According to DFT-r2SCAN, the (10-2) surface of NaAlSi6O(CN2)4N6 [P21] has a specific surface energy of 1.19 J m⁻².
According to DFT-r2SCAN, the (10-14) surface of Mg3Ga3N5 [R3m] (remark: may be polar) has a specific surface energy of 1.93 J m⁻².
According to DFT-r2SCAN, the (12-32) surface plane of CoAlSi6 [R-3, no. 148] (spin-unpolarized) has a specific surface energy of 1.22 J m⁻².
At the r2SCAN+rVV10 level, the (01-13) surface plane of Ge2Si2BrCl [P-3m1, no. 164] (remark: may be polar) shows a specific surface energy of 0.77 J m⁻².
At the r2SCAN+rVV10 level, the (11-20) surface of γ-In2Se3 [P61] shows a specific surface energy of 0.49 J m⁻².
According to r2SCAN+rVV10, the (112) surface plane of ZrNiAl2 [Cmcm, no. 63] (spin-unpolarized) has a specific surface energy of 2.12 J m⁻².
According to DFT-r2SCAN, the (111) surface plane of CsCl-type MnNi has a specific surface energy of 2.27 J m⁻².
According to r2SCAN+rVV10, the (310) surface plane of SnSb2 [Cmmm, no. 65] has a specific surface energy of 0.47 J m⁻².
According to r2SCAN+rVV10, the (001) surface plane of GaSn2Br5 [I4/mcm, no. 140] has a specific surface energy of 0.16 J m⁻².
At the DFT-r2SCAN level, the (221) surface plane of TiW3N4 [Pm-3m, no. 221] (remark: perhaps lowered by a distortion) shows a specific surface energy of 0.42 J m⁻².
According to r2SCAN+rVV10, the (001) surface plane of Cu2Be13Te14 [Pm, no. 6] has a specific surface energy of 0.59 J m⁻².
According to r2SCAN+rVV10, the (331) surface plane of Sr2AgSb [Fm-3m, no. 225] has a specific surface energy of 0.69 J m⁻².
According to DFT-r2SCAN, the (11-20) surface plane of NF3 [R3m, no. 160] has a specific surface energy of 0.02 J m⁻².
At the r2SCAN+rVV10 level, the (100) surface plane of GeIrTe [P2_13, no. 198] shows a specific surface energy of 0.86 J m⁻².
According to DFT-r2SCAN, the (100) surface plane of Ga4GeSe4 [Pa-3, no. 205] has a specific surface energy of 0.47 J m⁻².
According to r2SCAN+rVV10, the (011) surface of LiScPt [Cmcm] has a specific surface energy of 1.31 J m⁻².